r2SCAN+rVV10 run on a rearranged form of fluorinated monoclinic HfO2(-111), with F, after replacing 4.6 O per nm² by 2 F each, 1.31 nm² cell (remark: a rebuilt layer, which a real surface needn't reach; from a provisional projection) finished: mean ICOHP of the intact back bonds to F, O before the modification (surface Hf bonded to 1 F of the added atoms) = -4.30 eV, mean ICOHP of the intact back bonds to F, O after the modification (surface Hf bonded to 1 F of the added atoms) = -4.40 eV
r2SCAN+rVV10 run on restructured surface of fluorine-containing amorphous Al2O3 following exchange of 3.6 oxygen atoms per nm² for 2 F apiece, cell area 1.11 nm² (remark: a rebuilt layer, which a real surface needn't reach; from a provisional projection; one patch of a glass that a learned potential made) finished: mean ICOHP of the intact back bonds to F, O before the modification (surface Al bonded to 1 F of the added atoms) = -5.19 eV, mean ICOHP of the intact back bonds to F, O after the modification (surface Al bonded to 1 F of the added atoms) = -5.12 eV
r2SCAN+rVV10 run on fluorinated β-Ga2O3(010) (rearranged, terminal + bridging F) with 5.8 HF/nm² adsorbed, cell area 1.37 nm² (remark: a rebuilt layer, which a real surface needn't reach; from a provisional projection) finished: mean ICOHP of the intact back bonds to F, O before the modification (surface Ga bonded to 1 F of the added atoms) = -4.40 eV, mean ICOHP of the intact back bonds to F, O after the modification (surface Ga bonded to 1 F of the added atoms) = -4.70 eV
r2SCAN+rVV10 run on HF-adsorbed fluorinated m-ZrO2(-111) (rearranged, with surface F, 6.0 HF/nm²), cell area 1.33 nm² (remark: a rebuilt layer, which a real surface needn't reach; from a provisional projection) finished: mean ICOHP of the intact back bonds to F, O before the modification (surface Zr bonded to 1 F of the added atoms) = -3.47 eV, mean ICOHP of the intact back bonds to F, O after the modification (surface Zr bonded to 1 F of the added atoms) = -3.72 eV
r2SCAN+rVV10 run on wurtzite-type ZnO(0001) after fluorination to 5.6 bridge-bonded F nm⁻² and subsequent adsorption of 7.4 HF nm⁻², cell area 1.08 nm² (remark: a rebuilt layer, which a real surface needn't reach; from a provisional projection; the polar slab has an unscreened field) finished: mean ICOHP of the intact back bonds to F, O before the modification (surface Zn bonded to 1 F of the added atoms) = -1.75 eV, mean ICOHP of the intact back bonds to F, O after the modification (surface Zn bonded to 1 F of the added atoms) = -1.84 eV